Compound; Symmetry; Functional; Result
Na2PbO3; C2/m, #12; hybrid DFT (HSE06); computed band gap 2.58 eV
Ti5Cu7B8; Pmmm, #47; DFT (PBE); volume 10.2 A^3/atom
K2CuF4; Cmce, #64; DFT (PBE); computed band gap 0.78 eV
Tl2Ag3InTe4; P42/mcm, #132; r2SCAN+rVV10; "rigidity modulus 7 GPa; tensile modulus 19 GPa"